Calculated properties

transition-state theory on r²SCAN+rVV10 (no better than guessing on published processes) predicts that the initial uptake of HfCl4 after the inhibitor thiophene (100 Pa; a layer with a one-molecule gap in each cell wherever it stays) on bare Ru(0001) vs. a-HfO2 (6.7 OH/nm²) (P_prec = 10 Pa) (remark: this method missed its lab check on sticking probabilities; first steps on ideal surfaces, not a film's selectivity; one patch of a glass that a learned potential made; this approach missed its lab check on selectivity; uptake on HfO2 may be too high; uptake on Ru(0001) may be too high) has a base-10 logarithm of the uptake rate on Ru(0001) relative to HfO2 at 150 °C of 0.0, a base-10 logarithm of the uptake rate on Ru(0001) relative to HfO2 at 250 °C of 0.0 and a base-10 logarithm of the uptake rate on Ru(0001) relative to HfO2 at 350 °C of 0.0.